Simulation summary

mBJ predicts that Mn$_\text{Li}$ in beta-lithium gallium oxide (1 in every 8 substituted) (remark: doubtful: the moment doesn't fit the electron count, so bands are partly filled on this k-mesh) has a total spin moment per cell of 5.037 Bohr magnetons and a highest spin magnetic moment among all atomic sites of 4.463 Bohr magnetons.
rev-vdW-DF2 predicts that the (11-20) surface of TiNbN2 [P-6m2] (8.9 Å film) has a workfunction of 4.17 eV.